{"formula": "(101) surface of α-cristobalite SiO2 with 4.9 Q³ silanols per nm²", "case": "reaction O-H* + Ti(OEt)4 → O-Ti(OEt)3* + EtOH (first ligand exchange), 1.63 nm² surface cell", "xc": "RPBE//r²SCAN+rVV10", "remark": "r2SCAN+rVV10 missed its lab check on barriers", "E_act (adsorbed reactants → TS) [eV]": 0.74, "transition-state energy relative to the separated reactants [eV]": 0.78, "reverse barrier from the adsorbed products [eV]": 0.55, "overall energy barrier including desorption (largest rise from any state to a subsequent one) [eV]": 0.78}